Crystal  Case  Theory  Remark  Result
vacuum-separated HfO₂ (112) slab containing 8 cation planes and constructed from the tetragonal structure (space group P42/nmc)  1 O replaced with 1 NH per face per 36 Å² surface unit cell, indices based on a 3.6 × 3.6 × 5.2 Å unit cell  r2SCAN+rVV10  not checked against measurements; it may have no barrier to the lower form; sensitive to the arrangement of H; only metastable  magnitude of the difference between its faces' vacuum levels 0.00 eV; change in ionisation energy from the bare film (from the bulk band edge, mean of both faces) 1.09 eV
substrate-free ZrO₂ film with a thickness of 6 cation layers, cut parallel to the (010) plane of the polar Pca21 crystal  polar axis: c, adsorbed H₂O: 4 per face, cell area: 27 Å²  r2SCAN+rVV10  not checked against measurements; some molecules are loosely bound and turn easily; sensitive to the arrangement of H  magnitude of the difference between its faces' vacuum levels 1.46 eV; change in ionisation energy from the bare film (from the bulk band edge, mean of both faces) -0.64 eV
a free-standing (100) film of 6 cation layers cut from brookite (Pbca) TiO2  indexed on a 9.2 × 5.4 × 5.1 Å cell, with 1 H2O taken up on each face per 28 Å² cell  LDA on r2SCAN+rVV10 geometries  not checked against measurements; sensitive to the arrangement of H  magnitude of the difference between its faces' vacuum levels 0.00 eV
vacuum-separated Hf₀.₅Zr₀.₅O₂ (001) slab containing 2 cation planes and constructed from the tetragonal structure (space group P42/nmc)  indices based on a 3.6 × 3.6 × 5.2 Å unit cell, layered Hf/Zr ordering, 2 adsorbed H₂O per face, 26 Å² surface cell  r2SCAN on r2SCAN+rVV10 geometries  not checked against measurements; the film left that phase as it relaxed, and what it became depends on the search; sensitive to the arrangement of H  magnitude of the difference between its faces' vacuum levels 0.01 eV
a free-standing (0001) film of 6 cation layers cut from α (corundum, R-3c) Ga2O3  indexed on a 5.0 × 5.0 × 13.4 Å cell, with 1 H2O taken up on each face per 22 Å² cell  PBEsol on r2SCAN+rVV10 geometries  not checked against measurements; sensitive to the arrangement of H  magnitude of the difference between its faces' vacuum levels 0.01 eV